Simulation summary

## 4H-silicon carbide (P6₃mc, no. 186), (0001) in-plane biaxial strain of -1.5%
DFT-PBE results
conduction-band effective mass: 0.35 m_e
lab value: unstrained SiC (4H, P63mc): electron mass = 0.36 m_e (300 K)

## ScInGa2O6 (P-3m1), +1.5% shear strain between [0001] and [1-100]
DFT-PBE results
harmonic mean of the directional hole effective masses: 2.157 m_e
strain-induced change in total energy: 0.777 meV per atom
shear stress: 1.409 GPa

## CdCu₂O₄Sn (C2/m, no. 12), (001) in-plane biaxial strain of -1%
DFT-PBEsol results
remark: doubtful
minimum first-shell distance around Cu: 1.831 Å
maximum distance from Cu to its first-shell neighbors: 1.841 Å

## orthorhombic InS (Pnnm), started as P21/c
DFT-PBE results
remark: doubtful: it includes the strain energy of another functional's geometry
E_form: -0.51 eV atom⁻¹
lab value: formation enthalpy = -138.1 kJ/mol, or -0.7157 eV/atom (298.15 K)

## InGaAlAs3 (Pmm2), +1.5% uniaxial strain along [001], other dimensions held
DFT-PBEsol results
average nearest-neighbor distance: 2.500 Å
minimum first-shell distance around As: 2.466 Å
maximum distance from As to its first-shell neighbors: 2.626 Å

## HfZrTa2O8 (Pmmm)
DFT (r2SCAN) results
E_form: -3.21 eV atom⁻¹

## Mo₃S₄Te₄W (Pm, no. 6), (001) in-plane biaxial strain of +0.5%
PBE+D3(BJ) results
average volume per atom: 20.8 Å³/atom

## In6N5P (P3m1)
PET-OMAD-S (machine-learned potential) results
average volume per atom: 16.9 Å³/atom

## SSe₃TaW (P3m1, no. 156), -4.5% [112̄0] uniaxial strain
optB88-vdW results
average DOS within approximately ±0.2 eV of the Fermi level: 0.495 states/eV per atom

## CaMg₂Sb₂ (P3̄m1, no. 164)
GW (G0W0@PBE) results
computed Eg^dir: 2.103 eV

## wurtzite gallium nitride
DFT-PBEsol results
average electronic part of the relative permittivity: 6.060
long-wavelength refractive index n∞ averaged over polarisation directions: 2.462
lab value: electronic permittivity = 5.35 (hexagonal, 298 K), refractive index = 2.5 (wurtzite)

## löllingite-type ruthenium diarsenide, +1.5% [010] uniaxial strain
SevenNet-l3i5 (machine-learned potential) results
remark: without LO-TO splitting
highest-frequency Γ mode without LO–TO splitting: 292 cm⁻¹

## Hf₂ScV (Pmm2, no. 25)
DFT-PBE results
average volume per atom: 20.7 Å³/atom

## WMoS2Te2 (P-6m2)
r2SCAN+rVV10 results
remark: doubtful: the gap is so narrow that the bands may be crossed or inverted
computed Eg^dir: 0.358 eV

## NbTa (P4/nmm, no. 129)
DFT-PBE results
a-axis lattice constant: 3.313 Å
lattice parameter c: 13.26 Å
density ρ: 12.50 g/cm³
average nearest-neighbor distance: 2.866 Å
minimum first-shell distance around Ta: 2.869 Å
maximum distance from Ta to its first-shell neighbors: 2.876 Å

## Au₂In₂O₃S₃ (C2, no. 5), (100) in-plane biaxial strain of +2%
DFT-PBEsol results
average volume per atom: 17.9 Å³/atom